DFT results

- amorphous multicomponent oxide with In, Ga and Zn cations in a mole ratio of 2:1:3, In atom (bonded to 6 O at 2.14 to 2.32 Å), pristine, quenched model 1: r2SCAN with semicore states (remark: such values missed their lab check, which had only other elements; a learned potential made the glass) C_Q (e²qQ/h) of ¹¹⁵In -179 MHz
- β-Si3N4(0001) (6.0 NH2/nm², 6.0 NH/nm²), surface N atom (bonded to 2 H and 2 Si; donating 2 H bonds to N; 1.4 Å below the adsorbate-free surface's top heavy atom) beside the adsorbed product of the step N-TaCl4* + NH3 → N-TaCl3(NH2)* + HCl (earlier: TaCl5 binds at N-H and loses Cl as HCl), θ = 0.67 nm⁻²: r2SCAN ΔSCF on r2SCAN+rVV10 geometries (remark: its lab check passed, but had no case like this; the product may have lower forms) N 1s core-electron binding energy (CEBE) from the adsorbate-free substrate's vacuum level on a scale anchored to one measured line 402.80 eV, N 1s core-level shift with respect to the substrate line 2.38 eV, initial-state part of BE(N 1s) − BE(substrate N 1s) 1.93 eV, N 1s final-state shift vs. the substrate line 0.45 eV
- pseudomorphic Pt film on monolayer WSe2, 2 ML: r2SCAN+rVV10 electron work function 5.46 eV, d_min between first-ML atoms and substrate Se 2.45 Å, Bader atomic charge averaged over the first layer 0.01 e, unsigned Hirshfeld spin moment per atom in the outermost layer 0.58 μB, d-band center of the topmost atomic layer (EF = 0) -1.77 eV
- ZnO, cobalt atom occupying a zinc lattice site (CoZn), charge +1, spin 2, about Cs symmetry, nucleus: Co with 4 O at 1.86 to 1.89 Å, part of the defect and with the most spin: DD-PBE0 on HSE06 geometries net unpaired spin inside the atomic Voronoi polyhedron 3.127 electrons
- surface reaction cyclo[CH2CH2CH2CH2CH](ads) → cyclo[CH2CH2CH2CHCH](ads) + H(ads) on Ru(0001): harmonic transition-state theory on optB88-vdW//rev-vdW-DF2 (remark: the same calculation in rev-vdW-DF2 missed its lab check on barriers) log10 kf(200 °C) in s⁻¹ 12.6, log10 kf(300 °C) in s⁻¹ 12.7, log10 kf(400 °C) in s⁻¹ 12.8, log10 of the reverse rate constant in s⁻¹ at 300 °C, per site at unit coverages 7.2
- the gas-phase dissociative ionization e⁻ + GaMe2 → GaMe⁺ + CH3 + 2 e⁻: r2SCAN-D4//ωB97X-D3(BJ) (remark: not checked against measurements) thermochemical threshold at 0 K 9.15 eV
- bare Cu(111) versus amorphous SiO2 with 4.1 OH per nm², initial uptake of (cyclopentadienyl)tris(dimethylamido)hafnium after the inhibitor butylphosphonic acid (100 Pa; a full layer wherever it stays), precursor at 10 Pa: transition-state theory on r2SCAN+rVV10 (no better than guessing on published processes) (remark: this method missed its lab check on sticking probabilities; first steps on ideal surfaces, not a film's selectivity; one patch of a glass that a learned potential made; the limits are for a further step that takes 1 s or no time; the slab has a lower form; this approach missed its lab check on selectivity; uptake on Cu(111) is rough; uptake on SiO2 is rough) lower estimate of log10 of the relative uptake rate, Cu(111) vs. SiO2, at T = 150 °C -42.2, lower estimate of log10 of the relative uptake rate, Cu(111) vs. SiO2, at T = 250 °C -34.1, lower estimate of log10 of the relative uptake rate, Cu(111) vs. SiO2, at T = 350 °C -28.2, upper limit of log10 of the uptake rate on Cu(111) over that on SiO2 at 150 °C -8.7, upper limit of log10 of the uptake rate on Cu(111) over that on SiO2 at 250 °C -6.6, upper limit of log10 of the uptake rate on Cu(111) over that on SiO2 at 350 °C -5.1
- hydrogenated amorphous silicon carbonitride (a-SiCN:H, 21 at.% H, Si46N32C26H28 cell), one CO2 molecule, most stable site in a single supercell, center 1.59 Å from the nearest unperturbed host atom, shortest guest–host distance d(O–H) = 1.94 Å: r2SCAN on r2SCAN+rVV10 geometries (remark: not checked against measurements; the glass is a bond-switching model; for the intact gas, which may also react with the glass) gas insertion energy E_ins (w.r.t. the free gas, negative for binding) 0.86 eV